First-principles data

We ran r2SCAN on PdSr (Cmcm) (remark: doubtful) and found that its D(E) averaged from about 0.2 eV below to about 0.2 eV above E_F is 0.231 states/eV per atom.

We ran PBE on Ga3Pd2La (P6/mmm) and found that its D(E) averaged from about 0.2 eV below to about 0.2 eV above E_F is 0.410 states/eV per atom.